hybrid DFT (HSE06) predicts that a (010)-oriented surface of orthorhombic LuSeO3Cl [Pnma] (10.2 Å thick film) has a CBM depth below vacuum of 2.39 eV. r²SCAN+SOC predicts that a Pb_In center (next to 2 As and 2 P) in monoclinic In2Ga4PAs5 [Cm] (1/6 substitution) (remark: doubtful: it includes the strain energy of another functional's geometry) has an energy of substitution of 1.73 eV. HISS predicts that orthorhombic ordered Ba0.5Sr0.5CaZnN2 [Amm2] has a theoretical VBM–CBM gap of 1.91 eV. HISS gives a nanosheet of germanium(II) sulfide a theoretical largest energy gap near the Fermi level of 3.601 eV and a theoretical highest occupied to lowest unoccupied eigenvalue gap of 3.601 eV. MS-B86bl predicts that trigonal TaWS2Se2 [P3m1] has a density of states within about 0.4 eV of the Fermi energy of 0.355 states/eV per atom. DFT (PBEsol) predicts that an Al_Cu^{0} center in tetragonal IrCu2Al3 [P4/mmm] (24-atom host supercell) has a density of states within about 0.4 eV of the Fermi energy of 0.302 states/eV per atom. r²SCAN+rVV10 gives a nanosheet of monoclinic CaMnCl6 [C2] (2 ML) an average nearest-neighbor distance ⟨d_NN⟩ of 2.334 angstrom, a thickness t measured between outermost atomic centres of 8.370 angstrom and an average interlayer spacing of 5.603 angstrom. DFT (PBEsol) predicts that a Sr_Ba center in tetragonal BaGa4 [I4/mmm] (1/5 substitution) has an energy of substitution of 0.21 eV. PBEsol0 predicts that a Te_Se center (next to 1 In) in trigonal YInSe3 [P3m1] (1/27 substitution) has a theoretical largest energy gap near the Fermi level of 2.026 eV and a theoretical highest occupied to lowest unoccupied eigenvalue gap of 2.026 eV. DFT (r2SCAN) predicts that a W_Ta^{0} center (site 2 of 3) in orthorhombic Ta2NbW3 [Cmmm] (36-atom host supercell) has an average outward displacement of the defect's nearest neighbors of -0.025 angstrom and a max. displacement of host atoms of 0.025 angstrom. DFT (PBEsol) predicts that a (100) slab of TiNb2Ga2 (around 14 Å in thickness, indices relative to the ordered structure's axes) (remark: doubtful: the cells may be in different spin or electronic states, so their differences needn't come from the stated change) has a density of states within about 0.2 eV of the Fermi energy of 1.013 states/eV per atom. SCAN+rVV10 predicts that ScTiP [P4/nmm] has a density of states within about 0.4 eV of the Fermi energy of 0.743 states/eV per atom.